{"compound": "ScRhGa", "space_group": "Pnma", "method": "hybrid DFT (HSE06)", "atomic volume [A^3/atom]": 17}
{"compound": "GdNbO4", "space_group": "C2/c", "method": "DFT-PBEsol", "atomic volume [A^3/atom]": 12}
{"compound": "InN₅Sc₄", "space_group": "R3̄m", "method": "DFT-PBEsol", "atomic volume [A^3/atom]": 11}
{"compound": "Zr3Nb2Pt", "space_group": "Cmmm", "method": "DFT (r2SCAN)", "atomic volume [A^3/atom]": 20}